| Compound | Space group | Functional | Average nearest-neighbor distance at the 12-coordinate Cd site [Å] |
|---|---|---|---|
| Mn3Cd11 | C2/m | PBEsol | 2.992 |